orthorhombic Y2ReC2 [Pnma]
functional: r²SCAN
computed band gap: 0.00 eV